{"compound": "(2×1) reconstruction of clean Si(001)", "system": "band of the Ge-H stretch of GeH bonded to Ge and two Si (one mode per cell) at the reacting site after the step PH3(g) → PH2* + H* (at the two atoms of one dimer (bare Ge and bare Ge)), A_cell = 2.4 nm²", "method": "PBEsol", "remark": "not checked against measurements; the product may have lower forms", "per-cell infrared absorption intensity for light polarized normal to the surface [km/mol]": 15}
{"compound": "Q³ α-cristobalite SiO2(101) surface (4.9 SiOH nm⁻²)", "system": "band of the bend of OH bonded to Si (the lower in wavenumber of 2 such; one mode per cell) at the reacting site after the step O-HfCl3* + NH3 → O-HfCl2(NH2)* + HCl (earlier: HfCl4 binds at O-H and loses Cl as HCl), A_cell = 1.6 nm²", "method": "PBEsol", "remark": "not checked against measurements; the product may have lower forms; less sure, as it couples to atoms that were held; rough, from few k-points", "infrared band strength per cell, summed over the two in-plane axes [km/mol]": 5.6}